Calculated properties

At the LDA level, BaPd4B in Pnma (remark: doubtful: it includes the strain energy of another functional's geometry) shows a ΔE_f of -0.47 eV atom⁻¹.

According to MACE-MPA-0 (machine-learned potential), FeSc2Ge2 in Immm has an atomic volume of 17.4 Å^3/atom.